Crystal  Space group  Case  Theory  Re nearest-neighbour distance in bulk [angstrom]  Löwdin partial charge of Re in bulk material [e]
Ta  Im-3m  Re on Ta's site at the 1/2⟨111⟩ screw dislocation, Burgers vector 1/2⟨111⟩, line along ⟨111⟩, one defect per 8.5 Å of line  GGA-PBEsol  2.78  0.18